r2SCAN shifted to the HSE06 gap gives BaNO2Ta [P4mm] a direct absorption onset at α = 1 μm⁻¹ of 3.74 eV, a calculated E_onset − Eg of 1.14 eV, a direct absorption onset at α = 10 μm⁻¹ of 4.76 eV, a linear absorption coefficient (direct transitions, 589 nm) of 0.00 per μm and an ideal solar cell efficiency for a 0.5 μm thick absorber with direct absorption only of 0.7 %.
r²SCAN predicts that AlGa4In2 [Cmmm] has a real part of the dielectric function at 633 nm of -55 and an ε″(633 nm) of 17.
r²SCAN predicts that Cu2La8Rh [C2/m] has an average atomic basin volume of lanthanum from Bader analysis of 29.3 Å³, an average atomic basin volume of rhodium from Bader analysis of 33.5 Å³ and an average atomic basin volume of copper from Bader analysis of 28.8 Å³.
r²SCAN predicts that Fe5Pt4 [I4/mmm] has an imaginary part of the interband dielectric function at 0.5 eV of 82, an imaginary part of the interband dielectric function at 0.75 eV of 38, an imaginary part of the interband dielectric function at 1 eV of 31, an imaginary part of the interband dielectric function at 1.25 eV of 30, an imaginary part of the interband dielectric function at 1.5 eV of 25 and an imaginary part of the interband dielectric function at 2 eV of 27.
r²SCAN predicts that Au8Pd2Zn [C2/m] has a formation energy from the elements of -0.11 eV atom⁻¹.
r²SCAN predicts that CePrN2 [R-3m] has a main component Vzz of the EFG tensor at N of 0.19 ×10²¹ V/m², a ηQ(N) of 0.00, a magnitude of the N quadrupole coupling constant of 0.094 MHz and a highest pure quadrupole resonance frequency of nitrogen of 0.070 MHz.
r²SCAN gives Cu3IrY3 [C2/m] a reflectivity (450 nm) of 49 %, a reflectivity (550 nm) of 54 %, a reflectivity (633 nm) of 57 % and a reflectivity (650 nm) of 57 %.
r²SCAN gives AuCu [C2/m] an imaginary part of the interband dielectric function at 0.5 eV of 85, an imaginary part of the interband dielectric function at 0.75 eV of 42, an imaginary part of the interband dielectric function at 1 eV of 14, an imaginary part of the interband dielectric function at 1.25 eV of 6.3, an imaginary part of the interband dielectric function at 1.5 eV of 3.6 and an imaginary part of the interband dielectric function at 2 eV of 8.5.
r²SCAN predicts that CsNaTiO3 [Cmcm] has a compression modulus of 62 GPa.
r²SCAN predicts that Ag2Ba3Zn [P4/mmm] has an imaginary part of the interband dielectric function at 0.5 eV of 44, an imaginary part of the interband dielectric function at 0.75 eV of 13, an imaginary part of the interband dielectric function at 1 eV of 9.0, an imaginary part of the interband dielectric function at 1.25 eV of 11, an imaginary part of the interband dielectric function at 1.5 eV of 9.3 and an imaginary part of the interband dielectric function at 2 eV of 5.7.
r²SCAN predicts that V2Zn [P21/m] has a DOS at the Fermi level of 0.73 per eV per atom.
r2SCAN+U+rVV10 gives Br6CrK2Li [P-3m1] a mh* (ab plane) of 1.1 m₀ and a c-axis hole effective mass of 2.4 m₀.
r2SCAN shifted to the HSE06 gap with spin–orbit coupling predicts that As2Na8Po [Immm] has a RI at 589 nm (along a) of 2.99, a refractive index for 589 nm light polarised parallel to the b-axis of 3.11 and a n (E ∥ c, λ = 589 nm) of 3.08.
r²SCAN gives CaCu9Mg2 [P63/mmc] a Ca-3d N(EF) per eV per Ca atom of 0.33 and a Cu-3d N(EF) per eV per Cu atom of 0.083.
r²SCAN gives GeNb2O6 [R3m] a rate of change of the band gap with pressure of -45.1 meV/GPa, a calculated band gap volume deformation potential of 2.72 eV, a calculated aV (lowest direct gap) of 2.68 eV and a bulk modulus under hydrostatic loading of 60.3 GPa.
r²SCAN predicts that AlCu4La2Si3 [P-4m2] has a ρλ product along the least favorable axis of 25.0 ×10⁻¹⁶ Ω m².
r²SCAN gives Al3Au2La [P6/mmm] a 5d orbital population per La atom (occupied states) of 2.2, a lanthanum 5d band centre (filled states only, Fermi level at zero) of -2.68 eV, a 4f orbital population per La atom (occupied states) of 0.2, a lanthanum 4f band centre (filled states only, Fermi level at zero) of -1.97 eV, a 5d orbital population per Au atom (occupied states) of 9.5 and a gold 5d band centre (filled states only, Fermi level at zero) of -5.79 eV.
r2SCAN+rVV10 shifted to the HSE06 gap predicts that FrCuCl4 [C2/c] has a n(0) of 2.12, a high-frequency dielectric constant of 4.51, a refractive index at 589 nm of 3.17, a long-wavelength refractive-index anisotropy of 0.453, a refractive-index anisotropy at 589 nm of 2.120 and a direct absorption onset at α = 1 μm⁻¹ of 1.84 eV.
r²SCAN gives Mo2VW4 [P-1] an atomic volume of 15.5 A^3/atom.
GW (G0W0@r2SCAN) gives AsRuTe [P21/c] a calculated smallest valence-to-conduction band separation at the same k-point of 1.61 eV, a Z(VBM) of 0.76, a renormalisation factor Z at the conduction-band minimum of 0.75, a calculated electronic band gap Eg with SOC included of 1.32 eV and a calculated direct gap Eg,dir with spin-orbit coupling included of 1.57 eV.
r²SCAN predicts that MgAu2Zn4 [R-3m] has an average Bader charge of Mg of 1.63 e, an average Bader charge of Au of -1.33 e and an average Bader charge of Zn of 0.26 e.
r²SCAN predicts that Au3Ba2GaIn4 [P-4m2] has a minimum gold–indium bond distance d_min of 2.76 angstrom, a minimum indium–gallium bond distance d_min of 2.80 angstrom and a minimum barium–gold bond distance d_min of 3.66 angstrom.
r²SCAN gives Y8Ge3Se4S [R-3m] an optical absorption per unit volume of a small spherical particle in water between 400 and 700 nm of 15 μm²/μm³ and an optical absorption per unit volume of a small spherical particle in water between 700 and 1350 nm of 9.4 μm²/μm³.
r²SCAN gives Au2Sr4Zn [R-3m] an atomic volume of 33.7 A^3/atom.